According to HSE, Li on Ga's site next to interstitial Li in wurtzite GaN (P63mc) (charge 0, spin 1/2, about Cs symmetry, nucleus: N with 3 Ga at 1.94 to 1.97 Å and 1 Li at 1.96 Å, with the most spin) has a ¹⁴N principal hyperfine coupling constant (smallest in magnitude) of -9.16 MHz, an intermediate-magnitude principal value of the ¹⁴N hyperfine tensor of -9.31 MHz, a largest-magnitude principal value of the ¹⁴N hyperfine tensor of 96.9 MHz and a core-polarization contribution to the ¹⁴N isotropic hyperfine coupling constant of -35.8 MHz.

According to HSE, Ir$_{\mathrm{i}}$ in beta-Si$_3$N$_4$ (charge 0, spin 1/2, about C1 symmetry, nucleus: N with 3 Si at 1.74 to 1.79 Å and 1 Ir at 2.43 Å, 2.43 Å from the atom with the most spin) has a ¹⁴N principal hyperfine coupling constant (smallest in magnitude) of 22.2 MHz, an intermediate-magnitude principal value of the ¹⁴N hyperfine tensor of 22.4 MHz, a largest-magnitude principal value of the ¹⁴N hyperfine tensor of 42.2 MHz and a core-polarization contribution to the ¹⁴N isotropic hyperfine coupling constant of -6.12 MHz.

At the HSE level, the B$_{\mathrm{N}}$–Si$_{\mathrm{B}}$ center in hexagonal BN (at the measured lattice, charge 0, spin 1/2, about Cs symmetry, nucleus: N with 3 B at 1.44 to 1.45 Å, 2.92 Å from the atom with the most spin, mean of 2 alike) shows a ¹⁴N principal hyperfine coupling constant (smallest in magnitude) of 4.75 MHz, an intermediate-magnitude principal value of the ¹⁴N hyperfine tensor of 4.85 MHz, a largest-magnitude principal value of the ¹⁴N hyperfine tensor of 10.2 MHz and a core-polarization contribution to the ¹⁴N isotropic hyperfine coupling constant of -1.58 MHz.

At the HSE level, the Ti$_{\mathrm{Al}}$–H$_{\mathrm{i}}$ center in wurtzite AlN (charge -2, spin 1, about Cs symmetry, nucleus: N with 3 Al at 1.81 to 1.84 Å and 1 Ti at 2.19 Å, 2.19 Å from the atom with the most spin) shows a ¹⁴N principal hyperfine coupling constant (smallest in magnitude) of -1.67 MHz, an intermediate-magnitude principal value of the ¹⁴N hyperfine tensor of -1.77 MHz, a largest-magnitude principal value of the ¹⁴N hyperfine tensor of -3.17 MHz and a core-polarization contribution to the ¹⁴N isotropic hyperfine coupling constant of -0.22 MHz.

At the HSE level, the N$_{\mathrm{O}}$–Ta$_{\mathrm{Hf}}$ center in ferroelectric orthorhombic HfO$_2$ (charge +1, spin 1/2, on the O site with 3 Hf at a mean 2.10 Å, about C1 symmetry, nucleus: N with 1 Ta at 2.00 Å and 2 Hf at 2.25 to 2.26 Å, part of the defect and with the most spin) (remark: the electron may be partly the host's own) shows a ¹⁴N principal hyperfine coupling constant (smallest in magnitude) of -15.2 MHz, an intermediate-magnitude principal value of the ¹⁴N hyperfine tensor of -16.3 MHz, a largest-magnitude principal value of the ¹⁴N hyperfine tensor of 95.4 MHz and a core-polarization contribution to the ¹⁴N isotropic hyperfine coupling constant of -38.0 MHz.